First-principles data

Crystal & Case & Functional & Remark & Minimum Ru–Ru bond length [Å] & Longest Ru–Ru bond length [Å] & Substrate–adsorbate bond distance d(Ru–S) [Å] \\
\hline
adsorbate-free Ru(0001) & surface Ru atom (bonded to 9 Ru, and to S of the adsorbate; 0.1 Å above the adsorbate-free surface's top heavy atom) beside intact adsorbed COS, surface concentration Γ = 0.99 nm⁻² & r²SCAN+rVV10 & at best metastable, as a reacted form is lower & 2.62 & 2.73 & 2.41 \\